| Crystal | Case | Functional | Isotropic HFCC for ¹³C [MHz] | Dipolar ¹³C hyperfine coupling constant T (A∥ = a_iso + 2T) [MHz] | Local spin population from Voronoi analysis [electrons] | PAW-sphere s spin population of the atom [electrons] | p-projected spin magnetization within the atom's PAW sphere [electrons] |
|---|---|---|---|---|---|---|---|
| 4H-SiC | defect pair of a B-on-C substitution and a Ga-on-Si substitution, 4H polytype, charge -1, spin 1/2, on the hexagonal site of Si and the quasi-cubic site of C, about Cs symmetry, nucleus: C with 3 Si at 1.85 to 1.86 Å and 1 Ga at 1.98 Å, 3.28 Å from the atom with the most spin, mean of 2 alike | DFT-HSE06 | 10.3 | 5.81 | 0.053 | 0.003 | 0.029 |